First-principles data

orthorhombic SrCa3Ir2Ag2N2 [Fmmm, #69] by HSE06 → computed E_gap 0.00 eV
LiCa2AgP2 [P-6m2] by r2SCAN → computed lowest direct band-gap energy E_dir 1.138 eV
triclinic MgMn2NbO6 [P1, #1] by CHGNet 0.3.0 (machine-learned potential) → wavenumber of the lowest-lying optical phonon at the Brillouin zone centre (negative if imaginary) 118.2 cm^-1
monoclinic Au2Ag2In [C2/c, #15] by r²SCAN+SOC → density of states N(E) averaged over approximately EF ± 0.2 eV 0.308 states/eV per atom
cubic double perovskite Ba2MgWO6 by HSE06 → computed lowest direct band-gap energy E_dir 4.423 eV
RePt3 [P63/mmc] by r2SCAN (remark: without LO-TO splitting) → highest Γ-point phonon frequency 184 cm^-1
monoclinic Co5Cu [P2/m, #10], ε_biax = +3% in the (010) plane by PBEsol → average volume per atom 11.0 Å³/atom
trigonal UBi2O6 [P-3m1, #164], ε_biax = +3% in the (0001) plane by r²SCAN+D4 → static relative permittivity 48.6